formula; functional; remark; harmonic heat capacity (100 K) [J/(g K)]; harmonic heat capacity (150 K) [J/(g K)]; harmonic heat capacity (200 K) [J/(g K)]; harmonic heat capacity (250 K) [J/(g K)]; harmonic heat capacity (300 K) [J/(g K)]; harmonic heat capacity (400 K) [J/(g K)]
amorphous Si84Ca9B7 oxide; r²SCAN+rVV10; a learned potential made the glass; 0.270; 0.419; 0.545; 0.650; 0.739; 0.875